According to DFT (r2SCAN), an O atom (bonded to 4 In; 3.77 Å from the defect) at an O vacancy (charge 0; the missing O was bonded to 3 In and 1 Ga; nearest metals In at 2.0 Å, In at 2.1 Å, In at 2.1 Å, Ga at 2.3 Å and Ga at 4.0 Å) in amorphous In-Ga oxide (In:Ga = 2:1) (remark: such values missed their lab check; a learned potential made the glass; it may ionize in a larger cell) has a C_Q (e²qQ/h) of ¹⁷O of -1.93 MHz and a quadrupolar asymmetry parameter η_Q of 0.80.
According to rev-vdW-DF2, the band of the Si-C stretch of CH2 bonded to C and Si (one mode per cell) at the reacting site after the step Si-H* + Si(nPr)Cl3 → Si-Si(nPr)Cl2* + HCl on hydrogen-terminated silicon (100)-(2×1) with one hydrogen atom at each end of every dimer (1.2 nm² cell) (remark: the product may have lower forms) has a harmonic vibrational frequency of 718 1/cm.
According to r²SCAN on HSE06 geometries, N on O's site in ZrSiO4 (I41/amd) (charge +2, spin 1/2, about C1 symmetry, nucleus: Si with 3 O at 1.59 to 1.60 Å and 1 N at 1.83 Å, 1.83 Å from the atom with the most spin) (remark: a lower, rearranged state exists) has a N↑ − N↓ in the atom's Voronoi cell of -0.003 electrons.
At the LAK on r²SCAN geometries level, Cl-doped α-Ga2O3 (space group R-3c), 1.04% Cl on the O sublattice, 6.5×10²⁰ cm⁻³ (periodic array of neutral dopants, at the undoped r2SCAN lattice, no spin-orbit coupling) (remark: not checked against measurements) shows an electron–dopant coupling strength (RMS matrix element × cell volume, Δk = 0.59 Å⁻¹, 1.04 eV from the CB edge) of 28 eV Å³.
According to r²SCAN ΔSCF on r²SCAN+rVV10 geometries, a C atom (in C4H12N2Sn; bonded to 3 H and N; C-N 1.44 Å; one of 2 alike) of reacted Sn(NMe2)4 (split into C4H12N2Sn (on Al and N), C2H6N (on Al and N) and C2H6N (on Al)) on clean AlN(10-10) surface (coverage 0.59 per nm²) (remark: not checked against measurements; other products may be lower) has a C 1s XPS peak shift in binding energy, referenced to the C site bonded to 3 H and N in the gas-phase TDMASn precursor of -1.30 eV, an initial-state contribution to the C 1s core-level shift relative to C bonded to 3 H and N in gas-phase Sn(NMe2)4 of -0.18 eV and a final-state contribution to the C 1s core-level shift vs. C bonded to 3 H and N in gas-phase Sn(NMe2)4 of -1.12 eV.
At the DFT (r2SCAN) level, Hg-doped GaAs (F-43m, 6.25% of Ga sites substituted, 1.4×10²¹ cm⁻³) (periodic array of neutral dopants, at the undoped r2SCAN lattice, no spin-orbit coupling) (remark: not checked against measurements) shows a ΔE_V on doping (host-core aligned) of 0.228 eV, a spectral weight retained by the valence band edge of 87 %, a Hg character at the top of the valence band of 6.3 %, a host-core-aligned shift of the conduction band minimum (CBM) with doping of 0.089 eV, a fraction of spectral weight preserved at the conduction band edge of 97 % and a Hg character of the CBM of 1.6 %.
At the PBEsol on HSE06 geometries level, a pair made of an interstitial hydrogen atom and yttrium on the hafnium site in ordered Hf0.5Zr0.5O2 (Pc) (polar orthorhombic phase, Hf and Zr in alternate (001) planes, charge -1, spin 1/2, about C1 symmetry, nucleus: Zr with 7 O at 2.10 to 2.30 Å and 1 H at 2.57 Å, with the most spin) (remark: hardly checked against measurements for such a metal; this charge is never the stable one; the orbital term is left out, and may be large; the isotropic part lacks core polarization) shows a Zr-91 spin-dipolar hyperfine constant A_dip (A∥ = A_iso + 2A_dip) of -15.1 MHz.
At the r²SCAN molecular dynamics level, the recoil ejection of Cl from the surface of initially bare Ge(100), with buckled dimers (p(2×2)), then modified (added HCl: 0.8 per nm²) (kick along the outward normal to the Cl atom, which has 1 Cl-Ge bond to the surface and is outermost, 1.28 nm² cell at 0 K, one trajectory after a recoil of 4.011 eV) shows an upward displacement of the Cl atom at 13.13 fs of 0.58 Å, an upward displacement of the Cl atom at 24.12 fs of 1.00 Å, an upward displacement of the Cl atom at 41.72 fs of 1.55 Å, an upward displacement of the Cl atom at 61.52 fs of 2.04 Å and an upward displacement of the Cl atom at 83.52 fs of 2.50 Å.
According to r²SCAN+rVV10, hydroxylated MgO(111), with 13.1 bridging OH per nm², after replacing 13.1 OH per nm² by Cl (0.92 nm² cell) (remark: a rebuilt layer, which a real surface needn't reach) has a number of back bonds broken in the simulation cell of 8.
At the DFT (r2SCAN) level, a pair made of tin on the gallium site and boron on the gallium site in wurtzite GaN (P63mc) (charge +1, C1 symmetry, atom: the defect's B, with 4 N as neighbours) shows a maximum eigenvalue of the atom's 3×3 on-site Hessian block (all other atoms frozen) of 17.6 eV/Å², an intermediate principal value of the onsite force-constant tensor Φ_ii (all other atoms clamped) of 15.6 eV/Å² and an on-site force constant along the softest direction (all other atoms fixed) of 14.2 eV/Å².
At the DFT (r2SCAN) level, near-interfacial V_O in an amorphous Y2O3/SiO2 bilayer, both layers amorphous (0.7 Å into the amorphous Y2O3 from interface 1, total charge 0, reaction: the O vacancy + H2 → 2 H on its cations) (remark: one path at one site in one model; the H2 is bound to the site; the start is hardly a minimum; not checked against measurements) shows an activation energy of the forward reaction of 0.03 eV and a reaction energy ΔE_r (E_FS − E_IS) of -1.23 eV.
According to HISS, a Si vacancy near the interface of nitridated SiO2 with the polar faces of 4H-SiC (3.8 Å into the 4H-SiC from interface 2, the C face, (000-1), of 4H-SiC against nitrided SiO2, at a site bonded to 4 C) (remark: one site in one model; a metastable level in HSE06; the defect moves or rebonds away from this site; the same calculation in HSE06 missed its lab check) has an ε(0/-1) − E_VBM, 4H-SiC of 1.89 eV.
At the HSE06 on r²SCAN+rVV10 geometries level, monolayer SnS2 on a polar monolayer of α-In2Se3-type Al2Se3 (1×1 on 1×1 cells, the polar layer strained to fit, as the polar layer's dipole switches from away from SnS2 to toward it) (remark: not checked against measurements; rough, as the gap is nearly or fully closed) shows a change in conduction band offset (SnS2 CBM minus polar-layer CBM) of -1.867 eV and a change in the site-averaged electrostatic potential difference (SnS2 minus polar layer) of 1.943 V.
According to DFT (r2SCAN), an O atom (bonded to 2 In and 2 Zn; 2.87 Å from the defect) at interstitial H (charge +1; as a hydroxyl; nearest metals Zn at 2.4 Å, In at 2.8 Å, In at 2.8 Å, In at 2.9 Å and In at 3.2 Å) in amorphous InZnO_x (In/Zn = 2/1) (remark: not checked against measurements; a learned potential made the glass; without the cell's charged background, about 0.2 eV higher per unit of positive charge; with the core hole its sign may differ) has an O 1s XPS binding energy shift (initial-state approximation) referenced to the mean of all O sites in the defect-free film of 0.27 eV and a ΔE_B(O 1s, initial state) with respect to the same site in the defect-free cell of 0.04 eV.
At the DFT (r2SCAN) level, V impurity at the (11-21) symmetric tilt boundary with [1-100] tilt axis in hexagonal close-packed Ru (one solute atom per 0.84 nm²) (remark: only its sign was checked against measurements; the host has moments that may be an artifact) shows an effect of solute on work of separation, per solute atom, Rice-Wang (positive = cohesion-enhancing, negative = embrittling), ground-state solute site on either fracture surface of -0.03 eV and a segregation-induced change in ideal work of fracture per unit area, solute at its most stable site on either fracture surface of -0.01 J m⁻².
According to r²SCAN on HSE06 geometries, a pair made of lanthanum on the zirconium site and fluorine on the oxygen site in baddeleyite (ZrO2) (charge +1, spin 1/2, on the O site with 3 Zr at a mean 2.09 Å, about C1 symmetry, nucleus: O with 1 O at 2.10 Å and 4 Zr at 2.22 to 2.47 Å, 2.1 Å from the atom with the most spin) (remark: a lower, rearranged state exists) has a quadrupolar coupling constant χ of oxygen-17 of -6.66 MHz and a N↑ − N↓ in the atom's Voronoi cell of 0.434 electrons.
According to hybrid DFT (HSE06), Zr on Al's site in InAlP2 (P-4m2) (remark: less sure for a partly filled d or f shell; this method missed its lab check) has a (0/+) defect level above the top of the valence band of 1.47 eV, a donor ionization energy (0/+) of 0.80 eV, an acceptor ionization energy (-/0) of 2.13 eV and a (-/0) defect level below the bottom of the conduction band of 0.14 eV.
At the binary-encounter-Bethe (BEB) theory on G0W0 levels//ωB97X-D3(BJ) level, gaseous MoO2Cl2 (name: dichlorodioxomolybdenum) (remark: not checked against measurements) shows a total electron-impact ionization cross section at 15 eV of 1.03 Å², a total electron-impact ionization cross section at 20 eV of 4.07 Å², a total electron-impact ionization cross section at 30 eV of 8.30 Å², a total electron-impact ionization cross section at 50 eV of 12.1 Å², a total electron-impact ionization cross section at 70 eV of 13.1 Å² and a total electron-impact ionization cross section at 100 eV of 13.1 Å².
According to r²SCAN+rVV10, a shorted capacitor of wurtzite Al0.86Sc0.14N (0001) between N-ended VN(111) electrodes (8 cation planes thick, ordered alloy with zigzag chains of the rarer cation, rock-salt VN strained to fit the film, abrupt single-domain model) (remark: not checked against measurements) has a lower principal epitaxial strain of the electrode on the film (tensile positive) of -3.7 % and a maximum in-plane principal strain applied to the electrode to match the film (positive for tension) of -3.4 %.
At the ωB97M-V/C-PCM//B3LYP-D4 level, the reaction of SiH2(OH)-SiH3 with H2O2/HCl in water (Si-Si bond oxidation, silicon cluster model) (3 further explicit waters, etchant at 1 mol/L, its parts already together, multistep oxidation) (remark: this method missed its lab check; the change with temperature is unreliable) shows a log10 of the Eyring rate constant per bond (s⁻¹) at 80 °C and 1 M preassociated etchant of -2.0.
According to HSE06 on r²SCAN geometries, an O atom (bonded to 1 In and 2 Ga; 3.82 Å from the defect) at interstitial H (charge +1; as a hydroxyl; nearest metals Ga at 2.3 Å, Ga at 2.5 Å, Ga at 2.6 Å, Ga at 3.0 Å and Ga at 3.2 Å) in amorphous InGaO_x (In/Ga = 1/5) (remark: such values missed their lab check; a learned potential made the glass) has a C_Q (e²qQ/h) of ¹⁷O of 5.23 MHz.
According to PW6B95-D3(BJ)//ωB97X-D3(BJ), the gas-phase ligand exchange Ni(CH2CHCH2)Cp + SiCl4 → NiCpCl + SiCl3CH2CHCH2 (remark: not checked against measurements) has a Δ‡H at 298 K (triplet PES, referenced to separated reactants) of 104.1 kJ mol⁻¹.
According to ωB97M-V//r²SCAN+rVV10 with a CCSD(T) cluster correction, the etch step H(g) → H (on its neighbour C), with the surface's C-C parted (the first reaction of H• near the C-C back bond of (*C)2(*CH)CH) on diamond(100)-(2×1), with one H on each dimer atom (1.01 nm² cell) (remark: this method missed its lab check on barriers; another bond may react more easily; semilocal DFT tends to lower or remove radicals' barriers) has an intrinsic barrier from the adsorbed state of 1.68 eV, a transition-state energy relative to the separated reactants of 1.68 eV, a reverse activation barrier, E_a,rev of 0.88 eV and an overall energy barrier (largest energy rise from any state to any later state) of 1.68 eV.
According to ωB97M-V//r²SCAN+rVV10, the reaction SnH4(g) + H* → SnH3* + H2(g) (exchange with a surface group; the two bonds swap partners) at a surface Sn atom next to Ge on H-covered Ge(001)-2×1 (2.56 nm² cell) (remark: not checked against measurements) has a forward reaction barrier from the adsorbed state of 1.70 eV, a transition-state energy relative to the separated reactants of 1.38 eV, an activation energy of the reverse reaction starting from the adsorbed products of 2.21 eV and an energetic span δE, max(E_j − E_i) with state j after state i, desorption included of 1.70 eV.
At the DFT-PBEsol level, the band of the bend of NH bonded to two Si (the higher in wavenumber of 2 such; 2 modes per cell) at the reacting site after the step N-H* + N-Hf(NH2)3* → (N)2Hf(NH2)2* + NH3 (earlier: HfCl4 binds at N-H and loses Cl as HCl, then NH3 replaces the grafted group's Cl with NH2, releasing HCl (three times)) on (0001) face of beta-Si3N4 carrying 6.0 NH2 sites and 6.0 NH sites per nm² (1.5 nm² cell) (remark: not checked against measurements; the product may have lower forms; rough, from few k-points) shows a sum of the two in-plane components of the infrared intensity per cell of 320 km/mol.
At the r²SCAN+rVV10 level, a single W adatom on two layers of pseudomorphic Pd on Mo(110) (remark: this method missed its lab check on metal adatoms; a lower site may have been missed; the adatom is metastable, as it's lower once it enters or rearranges the surface; the adatom is partly embedded, or the surface buckles under it; the added element's arrangement is assumed) shows an adatom adsorption energy, E_ads = E(slab+atom) − E(slab) − E(atom) of -5.938 eV.
At the r²SCAN+rVV10 level, the reaction Si-O + HCl → Si-Cl + H-O of one molecule with one Si-O bond in amorphous Si4O5N2 (at one 1.64 Å bond picked for a low transition state and for a low product, with the attacked Si bonded to 3 O and 1 N, and the leaving O to 2 Si at an angle of 94° to the bond, at the transition state) (remark: a learned potential made the glass) shows a net Bader charge of the silicon atom under attack of 3.18 e, a Bader effective charge of the departing O atom of -1.56 e, a Bader charge of the chlorine from the molecule of -0.72 e and a Bader charge q(H) of the transferred atom of 0.65 e.
According to RPBE on rescaled rev-vdW-DF2 geometries, a single Sb_Si substitution 4.5 Å below the Si-terminated (10-11) surface of hexagonal MoSi2 (remark: the same calculation in rev-vdW-DF2 missed its lab check on pure metals) has an E_form(Sb_Si) with respect to SbH3(g) − 3/2 H2(g) and solid Si of 1.18 eV.
According to r²SCAN on HSE06 geometries, C on Al's site next to Mg on Al's site in α-Al2O3 (R-3c) (charge -1, spin 1/2, about C1 symmetry, nucleus: O with 1 C at 1.40 Å and 3 Al at 1.93 to 2.23 Å, 1.4 Å from the atom with the most spin) has a quadrupolar coupling constant χ of oxygen-17 of -9.41 MHz and a N↑ − N↓ in the atom's Voronoi cell of 0.058 electrons.
At the DLPNO-CCSD(T)/CBS//B3LYP-D4 plus ωB97M-V/SMD solvation level, aqueous-phase silicon–nitrogen bond hydrolysis assisted by NH3 in silicon nitride modeled as the Si(NH2)2(OH)-NH2 cluster (3 further explicit waters, etchant at 1 mol/L, direct path with no adduct) (remark: this method missed its lab check) shows a ΔG(separated reactants → reactant complex) at 25 °C of 22.0 kJ mol⁻¹, a free energy of activation (ΔG‡) measured from the separate reactants for Si-N bond rupture accompanied by Si-O bond formation and hydrogen transfer at 25 °C of 65.6 kJ mol⁻¹ and a ΔG(separated reactants → product complex) at 25 °C of -31.0 kJ mol⁻¹.
According to LAK on r²SCAN geometries, an O atom (bonded to 1 Ga and 2 Zn; 2.41 Å from the defect) at interstitial H (charge -1; as H on metal; nearest metals Zn at 1.6 Å, Zn at 1.7 Å, Zn at 2.8 Å, Ga at 3.0 Å and Zn at 3.1 Å) in amorphous GaZnO_x (Ga/Zn = 2/1) (remark: such values missed their lab check; a learned potential made the glass; usually not the lowest form at this charge) has a C_Q (e²qQ/h) of ¹⁷O of 5.64 MHz.
According to RPBE + defect scattering theory, Al on Si's site near Si on Co's site in CoSi2 (Fm-3m) (remark: not checked against measurements) has a residual resistivity per atomic percent in the dilute limit of 7.25 μΩ cm per at.%.